Simulation summary

cubic VW (Pm-3m) | r2SCAN | G 61 GPa
trigonal BiRuTcO₆ (P-31c) | r2SCAN | G 57 GPa | Young's modulus E 152 GPa